La4Cu2ZnMoO12 [C2/m, no. 12] | r2SCAN+U | E above hull: 18 meV per atom | density ρ: 5.72 g cm⁻³
Sr2Ca6Ir [Fm-3m, no. 225] | r²SCAN | ħω_p: 2.56 eV | RMS Fermi velocity: 3.48 ×10⁵ m/s | ρλ: 28.8 ×10⁻¹⁶ Ω m²
LaSbO2Se [Cmcm] | r²SCAN | VB1–VB2 splitting: 0.06 eV
ZrCoRhZn [F-43m] | r²SCAN | shortest Co–Zn distance: 2.67 Å | shortest Zr–Co distance: 2.67 Å | shortest Zr–Rh distance: 2.67 Å
La3HfP4 [Cmmm] | r²SCAN | shortest Hf–P distance: 2.73 Å | shortest La–P distance: 2.92 Å
Cs2CaMgP2 [P-4m2, no. 115] | r2SCAN+rVV10 | ⟨q_Bader⟩(Cs): 0.69 e | ⟨q_Bader⟩(Ca): 1.36 e | ⟨q_Bader⟩(Mg): 1.55 e | ⟨q_Bader⟩(P): -2.14 e
GaTi2V2Se8 [Imm2, no. 44] | r2SCAN shifted to the HSE06 gap | refractive index n along [100] at λ = 589 nm: 3.22 | refractive index at 589 nm for light polarized along b: 3.98 | c-axis refractive index at 589 nm: 3.60
MgPd2Zn [P4/mmm, no. 123] | r²SCAN | bare intraband plasma frequency ħω_p: 6.33 eV | minimum unscreened ħω_p over polarizations: 5.49 eV | plasmonic quality factor −ε_1/ε_2 at 633 nm: 0.73 | absorptance averaged over the solar spectrum in the opaque limit: 30 % | visible transmittance T_vis at a film thickness of 10 nm: 36 % | width of the hyperbolic frequency range: 0.00 eV